[PBE] monoclinic TiSi2 (titanium disilicide) in C2/c: density of states within about 0.4 eV of the Fermi level = 0.281 states/eV per atom
[rSCAN] GaAl5N6, (10-10) film, about 9 Å thick ({11-20} on the underlying hexagonal axes): ionization potential = 6.14 eV
[PBE] tetragonal TiSb2 (titanium diantimonide) in I4/mcm: lattice constant a = 6.727 Å, lattice constant c = 5.797 Å, density = 7.377 g/cm³, mean distance to the nearest neighbour = 2.903 Å, shortest distance between two atoms = 2.899 Å [experiment: a = 6.666, c = 5.817 Å (CuAl2 type)]
[rVV10] monoclinic Ge3Bi2Te6 in Cm: lattice constant a = 7.521 Å, lattice constant b = 4.351 Å, lattice constant c = 21.93 Å
[PBE0@PBE] trigonal Ga2TeSe in P-3m1, nanosheet, 3 layers thick (remark: doubtful): ionization potential = 5.43 eV
[r2SCAN] trigonal Ga5AlAs6 in P3m1, Al_As^{×} (site 2 of 6), 36-atom host supercell: mean outward shift of the defect site's first shell of neighbours = 0.021 Å, largest shift of a host atom = 0.053 Å
[LDA] fcc Ca in Fm-3m: bulk modulus = 23 GPa [experiment: bulk modulus = 17 GPa (fcc)]
[SevenNet-l3i5 (machine-learned potential)] Zn2SeTe in R3m, (11-20) surface, 8.4 Å film: surface energy = 0.24 J/m²